| Compound | Symmetry | System | Functional | Remark | Result |
|---|---|---|---|---|---|
| cubic double perovskite strontium aluminum niobate | - | point defect Fe_Al, 1 in every 4 substituted | r²SCANh | - | computed width of the largest electronic gap close to EF 2.486 eV; computed occupied-unoccupied gap 2.486 eV; total spin magnetic moment of the cell 5 Bohr magnetons; max. atomic spin moment ms 4.123 Bohr magnetons |
| ordered Cd₀.₂Zn₀.₈S₀.₈Se₀.₂ | I-4m2, tetragonal | point defect I_Se, 1 in every 5 substituted | HSE | - | computed width of the largest electronic gap close to EF 2.612 eV; computed occupied-unoccupied gap 0.000 eV |
| ordered InP₀.₂₅As₀.₂₅Sb₀.₅ | I-42m, tetragonal | neutral point defect Vac_Sb, 32-site supercell | HSE | doubtful: the moment doesn't fit the electron count, so bands are partly filled on this k-mesh | computed width of the largest electronic gap close to EF 0.268 eV; computed occupied-unoccupied gap 0.000 eV; total spin magnetic moment of the cell 0.750 Bohr magnetons; max. atomic spin moment ms 0.046 Bohr magnetons |
| Ga₃PAsSb | Pm, monoclinic | point defect Cd_Ga (site 6 of 6), 1 in every 12 substituted | HSE | - | computed width of the largest electronic gap close to EF 0.470 eV; computed occupied-unoccupied gap 0.000 eV |